Calculated properties

In$_{0.5}$Ga$_{0.5}$As(110) surface without adsorbates, recoil ejection of Ga from the surface, single trajectory, 11.49 eV given to the Ga 0.84 Å lower than the top atom of the slab (3 Ga-As bonds to the surface), directed 50° off the outward normal along a random unobstructed azimuth, 1.46 nm² lateral cell, 0 K by r2SCAN molecular dynamics => restoring force on Ga at 117.13 fs 1.16 eV/Å, restoring force on Ga at 137.31 fs 1.23 eV/Å, restoring force on Ga at 164.89 fs 0.78 eV/Å, restoring force on Ga at 193.82 fs 0.25 eV/Å